compound	symmetry	method	remark	result
AlInAs$_2$/Al$_3$GaAs$_2$Sb$_2$ (anion first, ε = −2% in Al$_3$GaAs$_2$Sb$_2$)	-	our DFT code (LDA)	positive if it keeps its carrier in the second material	valence-band lineup 0.283 eV; conduction band discontinuity -0.0172 eV
InSe, doped with 10^16.2 cm⁻³ Cd, grown at 650 °C with anion share 0.9	-	VASP (PBEsol with hybrid band edges)	-	decimal logarithm of the hole number density per cubic centimetre 0.9868; log10 of the compensating charge density in cm⁻³ 17.63
trigonal Zn$_4$Mg$_3$Ge$_4$TeO$_{18}$	P3	r²SCAN	-	mean atomic volume 10.1 Å^3/atom
orthorhombic AlTeI	Pmmn	rev-vdW-DF2	-	mean atomic volume 35.5 Å^3/atom
tetragonal Rh$_2$Ti$_2$La	P4/nmm	r²SCAN	-	formation energy from the elements -0.66 eV/atom
orthorhombic AlAuCa	Pnma	GGA-PBE	-	formation energy from the elements -0.71 eV/atom
cubic perovskite MgAgF$_3$	Pm$\bar{3}$m	r²SCAN	-	mass per unit volume 5.25 g/cm³; energy above the convex hull of competing phases 15 meV per atom; crystal binding energy relative to isolated atoms 4.20 eV/atom
trigonal AlAcN$_2$	P3$_1$21	r2SCAN+rVV10	-	calculated band-gap energy 2.59 eV